DFT results

At the r²SCAN on HSE06 geometries level, a pair made of B on the N site and an O-for-N substitution in h-boron nitride in No. 194 (at the measured lattice, charge 0, spin 1/2, about C1 symmetry, nucleus: B with 2 N at 1.44 to 1.46 Å and 1 B at 1.57 Å, 1.57 Å from the atom with the most spin) shows a quadrupole coupling eQVzz/h of ¹¹B of 4.50 MHz and a net spin on the atom (in its Voronoi cell) of 0.075 electrons.